Simulation summary

O vacancy near the interface of amorphous Al2O3 on bixbyite In2O3(001), 1.9 Å deep in the a-Al2O3 layer measured from interface 2, bonded to 3 Al by hybrid DFT (HSE06) (remark: one site in one model; one charge is only metastable; a lower structure may be missing; this method missed its lab check; includes rebonding) => vertical level above valence band of bixbyite In2O3 (charge +1 to +2) 1.62 eV, ionic relaxation energy in charge state +2 after a vertical transition from charge state +1 3.46 eV, ΔQ between the relaxed geometries of charge states +2 and +1 11.1 amu^½ Å